HSE predicts that AgGdSrTe<sub>3</sub> (Cmcm) has a computed smallest direct gap of 1.67 eV and a computed band gap in the presence of spin-orbit coupling of 1.19 eV.

HSE gives Ba<sub>2</sub>CdCl<sub>6</sub> (P2<sub>1</sub>/c) a computed smallest direct gap of 5.68 eV and a computed band gap in the presence of spin-orbit coupling of 5.67 eV.

HSE predicts that BiFeO3 (C2/c) has a computed smallest direct gap of 3.44 eV and a computed band gap in the presence of spin-orbit coupling of 3.17 eV.

HSE gives Ca<sub>2</sub>O<sub>4</sub>Pt (Imma) a computed smallest direct gap of 2.88 eV, a computed band gap in the presence of spin-orbit coupling of 2.77 eV and a computed min. direct gap (incl. SOC) of 2.89 eV.

r2SCAN+U gives Br<sub>6</sub>PuTh (R-3) a computed smallest direct gap of 0.76 eV and a computed band gap in the presence of spin-orbit coupling of 0.36 eV.

HSE gives Cu<sub>2</sub>RbTaTe<sub>4</sub> (Ama2) a computed smallest direct gap of 1.79 eV, a computed band gap in the presence of spin-orbit coupling of 1.71 eV and a computed min. direct gap (incl. SOC) of 1.76 eV.

HSE gives Rb3HPo (Pm-3m) a computed smallest direct gap of 2.90 eV, a computed band gap in the presence of spin-orbit coupling of 2.25 eV and a computed min. direct gap (incl. SOC) of 2.25 eV.

HSE predicts that BaO<sub>7</sub>Pu<sub>2</sub>Rb<sub>2</sub> (I4/mmm) has a computed smallest direct gap of 2.50 eV.

HSE predicts that CaS<sub>4</sub>Sc<sub>2</sub> (Pnma) has a computed smallest direct gap of 2.26 eV and a computed band gap in the presence of spin-orbit coupling of 2.25 eV.

HSE gives Rb3Co(NO3)Cl4 (Pnma) a computed smallest direct gap of 4.83 eV.

HSE predicts that ClFHRb<sub>3</sub> (P2<sub>1</sub>/m) has a computed smallest direct gap of 4.65 eV and a computed band gap in the presence of spin-orbit coupling of 4.53 eV.

HSE gives BaCuAs (I41md) a computed smallest direct gap of 0.74 eV, a computed band gap in the presence of spin-orbit coupling of 0.71 eV and a computed min. direct gap (incl. SOC) of 0.73 eV.